Simulation summary

Formula, Space group, System, Functional, Result
cubic TiMnIrRu, F4̄3m, -, r2SCAN, density of states within about 0.4 eV of the Fermi level 0.597 states/eV per atom; spin polarisation near the Fermi level 75.46 %; largest spin moment on one atom 3.797 μB
rhombohedral Hf₃Ru₄Zn, R3̄m, +3% biaxial strain parallel to (0001), OFR2, theoretical band gap 0.00 eV